Computed values

Q: What does r2SCAN on HSE06 geometries give for S substituting for O in monoclinic zirconium dioxide (P2₁/c) (charge +3, spin 1/2, on the O site with 3 Zr at a mean 2.09 Å, about C1 symmetry, nucleus: S with 1 O at 1.64 Å and 4 Zr at 2.52 to 3.09 Å, part of the defect and with the most spin) (remark: this charge is never the stable one; the sign means little, as η is near 1)?
A: The ³³S NQCC is 42.7 MHz.